DFT (r2SCAN) gives B3 beryllium telluride a net moment of 0.0 μB/atom. DFT (r2SCAN) gives ZrSn2 [Fddd] a net moment of 0.0 μB/atom. DFT-PBE predicts that the F-Si(O)(O)-O-Si(O)-CH₃ surface dimer strained by −1% has a strain and crowding energy of 1.11 eV per dimer and an ionisation energy of 4.79 eV. DFT (r2SCAN) gives Ir₃Co₅P₄ [No. 115] a volume of 12 Å³/atom. r2SCAN+rVV10 predicts that Ba₂SiTe₄ [No. 11] has a calculated band gap of 1.4 eV. r2SCAN ΔSCF with a full core hole gives the NC–Si–Si–F dimer under +1% strain a Si 2p shift of the right atom of 0.93 eV. hybrid DFT (HSE06) predicts that ilmenite-type SnTiO₃ [No. 148] has a calculated least direct gap of 2.38 eV. r2SCAN+rVV10 gives Bi₄ThBa [No. 63] a calculated band gap of 0.0 eV. DFT-PBE gives a (010)-oriented surface of Ir₂LaB₂ [No. 70] a surface energy of 1.5 J/m2. PySCF (B3LYP, small basis) predicts that HF assisted by trifluoroacetic acid at T = 200 °C and P = 3000 Pa (remark: the pressure is the additive's, beside 1,000 Pa of HF) has a helper's saddle energy on nitride of -0.44 eV, a helper's share of the nitride's rate of 0.95, a helper's saddle energy on oxide of 0.11 eV and a log10 of the selectivity for nitride of 3.62. DFT (r2SCAN) predicts that monoclinic lanthanum disulphide has a net moment of 0.0 μB/atom. DFT (r2SCAN) gives PbRh₂Zr₂ [No. 127] a net moment of 0.0 μB/atom. r2SCAN+rVV10 gives a (110)-oriented surface of Tc₈W₇ [No. 225] a surface energy of 1.9 J/m2. DFT (r2SCAN) predicts that Ni₂CaB₂ [No. 139] has a volume of 12 Å³/atom. r2SCAN+rVV10 predicts that TiGeSi₂O₈ [No. 115] has a calculated least direct gap of 4.39 eV. r2SCAN+rVV10 predicts that MgBiAsTe₄ [No. 12] has an exfoliation energy of 38.5 meV/Å² and an exfoliation energy without the dispersion term of 22.3 meV/Å².